Computed values

Crystal, Case, Method, Remark, Mean elementary jump distance along the easiest system-spanning path [Å]
added oxygen atom in amorphous Ti42C17N41, averaged over structural models, r2SCAN on a learned potential's geometries, an unconverged hop may be higher; a learned potential made the glass, 1.4